| crystal | space group | system | method | remark | result |
|---|---|---|---|---|---|
| amorphous Na2Si2O5 with one added Mo atom | - | q = +2, mean over supercells | r²SCAN | a learned potential made the glass | Bader charge of Mo (at the transition state of migration) 1.38 e; net spin moment (at the transition state of migration) 4 μB; distance from Mo to its nearest atom (at the transition state of migration) 2.02 Å; strain energy of the glass (at the transition state of migration) 4.66 eV |
| O-substituted AlN (P63mc, N-site dopant fraction 6.25%, dopant concentration 3.0×10²¹ cm⁻³) | - | neutral dopants in a periodic supercell, undoped r2SCAN lattice parameters, without SOC | LAK on r2SCAN geometries | the same calculation in HSE06 missed its lab check | optical effective mass along c (undoped host with as many electrons in rigid bands) 0.479 m_e; optical effective mass perpendicular to c (undoped host with as many electrons in rigid bands) 0.599 m_e |
| Al(Me-amd)I adsorbed on Al-terminated NiAl(100) | - | Me-amd: N,N'-dimethylacetamidinate | rev-vdW-DF2 | some starts fell apart, so it may be short-lived | shortest bond from adsorbate Al to surface Al 2.50 Å; shortest bond from adsorbate N to surface Al 2.00 Å; shortest bond from adsorbate C to surface Al 2.04 Å; Al-N bond length within the adsorbate 1.96 Å; longest C-N bond length within the adsorbate 1.56 Å; Al-C bond length within the adsorbate 2.51 Å |
| gas-phase insertion Pt(CH3)3Cp + SiCl2 → Pt(SiCl2CH3)(CH3)2Cp | - | - | ωB97X-D3(BJ) | - | reaction entropy at 298 K and 1 bar -198.3 J/(mol K); zero-point contribution to the reaction enthalpy 7.6 kJ/mol |
| monoclinic ZrO2 | - | (Sc_Zr + v_O) complex, charge 0, spin 1/2, on the O site with 3 Zr at a mean 2.09 Å, about C1 symmetry, nucleus: Zr with 6 O at 2.04 to 2.26 Å, with the most spin | PBEsol on HSE06 geometries | - | net spin on the atom (in its Voronoi cell) 0.294 electrons |
| zinc-blende GaAs | F-43m | Ga on As's site next to Ga on As's site, charge 0, spin 1, about Cs symmetry | DD-PBE0 on HSE06 geometries | the ground state is unsure | net spin on all the As atoms 0.81 electrons; net spin on all the Ga atoms 1.19 electrons |
| wurtzite GaN | P63mc | Ge on Ga's site next to Li on Ga's site, charge 0, spin 1/2, about Cs symmetry, nucleus: Ge with 4 N at 1.83 to 1.89 Å, part of the defect, 5.12 Å from the atom with the most spin | r2SCAN on HSE06 geometries | - | quadrupole coupling eQVzz/h of ⁷³Ge 20.9 MHz; net spin on the atom (in its Voronoi cell) 0.001 electrons |
| clean InP(110) | - | C atom (in C6H18N3Sn; bonded to 3 H and N; C-N 1.48 Å; one of 2 alike) of reacted Sn(NMe2)4 (split into C6H18N3Sn (on In) and C2H6N (on P)), adsorption density 0.68 nm⁻² | PBEsol ΔSCF on r2SCAN+rVV10 geometries | its lab check passed, but had no case like this; other products may be lower | core-level C 1s binding energy (from the vacuum level of the adsorbate-free surface, calibrated to one measured line) 290.26 eV |
| Ti5Si3 | P63/mcm, hexagonal | Mn5Si3 prototype, [10-10] tensile loading, all other stresses zero | r²SCAN | - | transverse strain (perpendicular to the load and to [-12-10], at 1% tensile strain) -0.1 %; transverse strain (perpendicular to the load and to [-12-10], at 2.5% tensile strain) -0.3 %; transverse strain (perpendicular to the load and to [-12-10], at 5% tensile strain) -0.5 %; transverse strain (perpendicular to the load and to [-12-10], at 7.5% tensile strain) -0.8 %; transverse strain (perpendicular to the load and to [-12-10], at 10% tensile strain) -1.0 %; transverse strain (perpendicular to the load and to [-12-10], at 12.5% tensile strain) -1.3 % |
| amorphous In-Ga oxide (In:Ga = 1:2) | - | O atom (bonded to 1 In and 2 Ga; 3.01 Å from the defect) at an O vacancy holding two H (charge +2; as one H on metal and a hydroxyl; the missing O was bonded to 2 In and 1 Ga; nearest metals Ga at 1.9 Å, In at 2.7 Å, Ga at 3.0 Å, Ga at 3.2 Å and In at 3.4 Å) | HSE06 on r2SCAN geometries | such values missed their lab check; a learned potential made the glass | quadrupole coupling C_Q of ¹⁷O 5.15 MHz |
| Ge | Fd-3m, cubic | Se_Ge at a Lomer edge dislocation, Burgers vector 1/2⟨110⟩, line along ⟨110⟩, glide plane (001), core structure: 5/7 ring, one defect per 16.1 Å of line | dielectric-dependent r2SCAN hybrid on r2SCAN geometries | the same calculation in r2SCAN missed its lab check in Si; may be much too strong, as the cell's other dislocations add to the shear; an electronic state is unsure; the crystal between the cell's cores is strongly sheared | binding energy to the dislocation (positive if they attract, charge +2) 0.68 eV |
| Nb_6/O-TiN(111) (full O layer on the next N sites) | - | lowest-energy structure found, unreacted with the surface | RPBE | the same calculation in r2SCAN+rVV10 missed its lab check; a larger cell may hold a lower, longer shape; an idealized termination | binding energy per atom against isolated adatoms (positive if bound) 0.01 eV; energy per atom relative to the bulk metal 1.66 eV; binding energy per atom against free atoms (positive if bound) 4.72 eV |